## BaPb2Te3 (P-3m1, no. 164), -1% biaxial strain in the (0001) plane
MACE-MPA-0 (machine-learned potential) results
strain energy per atom: 1.248 meV/atom
average of the two in-plane principal stresses (tension taken as positive): -0.522 GPa

## Mn2Fe4CoNi5 (Pmm2), -1% uniaxial strain along [010]
MEAM (force field) results
strain energy per atom: 0.589 meV/atom
uniaxial stress (tension positive): -1.595 GPa

## Nb4Mn3Fe (Pmmm), -1.6% biaxial strain in the (010) plane
PET-OMat-S (machine-learned potential) results
strain energy per atom: 7.401 meV/atom
average of the two in-plane principal stresses (tension taken as positive): -5.202 GPa

## Cr2TiTe2Se2 (Cm), -1.5% uniaxial strain along [100], other dimensions held
PET-OMat-S (machine-learned potential) results
strain energy per atom: 1.261 meV/atom
uniaxial stress (tension positive): -1.256 GPa